DFT results

crystal  symmetry  case  method  remark  mean electron mass [m_e]
ordered Sc0.5Al0.5N  P3m1  uniaxial [11-20] strain of -1.2%  GLLB-SC  -  0.33
Ge2Te5Y2  P-3m1  -  PBEsol  -  0.17
Mo2S6W  P3m1  uniaxial [11-20] strain of +1%  GFN1-xTB (tight binding)  doubtful: it relaxed to a cell whose proportions differ from the given one's by over 8%  0.83
orthorhombic Se2Si  -  -0.75% isotropic strain within the (001) plane  r²SCAN+rVV10  -  0.62
O6SnSr2Ti  P4/mmm  -  PBEsol  doubtful  0.64
La2O6SiZn  P4/mmm  -  PBEsol  -  0.55
ordered ZnS0.5Se0.5  P3m1  -  PBEsol  -  0.13
GaN3ScY  P3m1  -  AM05  -  0.35
Mg2O6TiZr  P4/mmm  -  AM05  -  0.28
As2In6P3Sb  P-4m2  at 6 GPa  PBEsol  doubtful: the gap is so narrow that the bands may be inverted  0.03
Pb2SrTi3O9  Amm2  on the lattice of Ba2SrTi3O9  PBEsol+U  -  0.86
SnGeSi2O8  C2  +1.6% uniaxial strain along [100]  PBEsol  -  0.61
Mg5O6Zn  C2/m  +1.5% [001]/[010] shear strain  PBEsol  -  0.33
t-O2Zr  -  fixed SnO2 cell  PBE  -  0.91
GaInSSe  R3m  uniaxial [11-20] strain of +3%  r²SCAN+D3(BJ)  -  0.14
aktashite (As4Cu6Hg3S12)  -  uniaxial [0001] strain of +0.5%  PBE  doubtful: the gap is so narrow that the bands may be inverted  0.08
Sr2PbTiO6  P4/mmm  -  SCAN  -  0.22
BaO6SrTiZr  Pmm2  +1.5% strain along [001], no Poisson relaxation  vdW-DF-C09  -  0.60
hexagonal Gd2O3  P-3m1  -  PBEsol  doubtful  3.09
GaMgO4Sc  R3m  -  LDA  -  0.41
Al2InN5Sc2  I4/mmm  uniaxial [001] strain of -1%  r2SCAN  -  0.34
GeSeSn2Te2  P3m1  +3% [1-100]/[0001] shear strain  PBE  doubtful: the gap is so narrow that the bands may be inverted  0.11
BO4V  I-4  at 6 GPa  PBE  -  2.89
Al2N4ZnZr  Pm  -  PBE  -  0.35
CaHfO6SrTi  F-43m  -  r2SCAN  -  0.66
Al3AsGa3P5  P1  at 2 GPa  PBE  -  0.42
alpha-H2LiN  I-4  -  PBEsol  -  0.55
Al3Ga2N6Y  P3m1  -  PBE  -  0.24
C2SiZr  P6_3mc  -  LDA  -  0.46
SrCaHf2O6  I-42m  -3.6% biaxial strain in the (001) plane, other dimensions held  r2SCAN  -  0.96
tetragonal OSZr  -  -1.2% isotropic strain within the (110) plane  PBEsol  -  0.39
Li2NbO6Ta  R3  -2% isotropic strain within the (0001) plane  PBE  doubtful  1.48